4H-carborundum, substitutional vanadium impurity at the silicon site adjacent to a hydrogen interstitial, 4H polytype, charge 0, spin 1, on the quasi-cubic site of Si, about Cs symmetry, nucleus: H with 1 C at 1.11 Å and 1 V at 1.74 Å, part of the defect, 1.74 Å from the atom with the most spin by HSE06 -> weakest principal component of the ¹H hyperfine interaction -19.9 MHz, ¹H A-tensor principal component of second-largest magnitude -22.3 MHz, largest-magnitude eigenvalue of A(¹H) 23.8 MHz